DFT results

r2SCAN meta-GGA predicts that SrPd2 (space group P63/mmc) has a states at the Fermi level of 0.22 per eV per atom.